## BaPd2As2 (P4/mmm)
r²SCAN with spin–orbit coupling results
remark: The undoped crystal's own electrons and holes change the coefficient by 10 μV/K or more up to 10²¹ per cm³ at 300 K, up to 10²¹ at 600 K and up to 10²¹ at 900 K, and the second set's often at heavier doping and lower temperature too. Those values, of which some even have their sign reversed, hang on the overlap, and on giving electrons and holes the same relaxation time. r2SCAN can close a real gap
thermoelectric power of the undoped crystal at room temperature: -8 μV/K
thermoelectric power of the undoped crystal at 600 K: -12 μV/K
thermoelectric power of the undoped crystal at 900 K: -16 μV/K

## Ag3SnP7 (P21/m, no. 11)
HSE06 with spin–orbit coupling results
intrinsic S(600 K) along the σ_max axis: 195 μV/K
intrinsic S(900 K) along the σ_max axis: 160 μV/K
Seebeck coefficient α without doping (second most conductive axis, T = 600 K): -768 μV/K
Seebeck coefficient α without doping (second most conductive axis, T = 900 K): -495 μV/K
Seebeck coefficient α without doping (third most conductive axis, T = 600 K): -110 μV/K
Seebeck coefficient α without doping (third most conductive axis, T = 900 K): -120 μV/K

## ordered In1.5Ga0.5F3 (Fmmm, no. 69)
HSE06 with spin–orbit coupling results
intrinsic a-axis thermopower at 900 K: -474 μV/K
Seebeck coefficient along b at zero doping and T = 900 K: 634 μV/K
thermopower S (undoped, c direction, 900 K): -727 μV/K

## MgIn2Te4 (I-4, no. 82)
r²SCAN with spin–orbit coupling results
intrinsic a-axis thermopower at 900 K: -318 μV/K
thermopower S (undoped, c direction, 900 K): 132 μV/K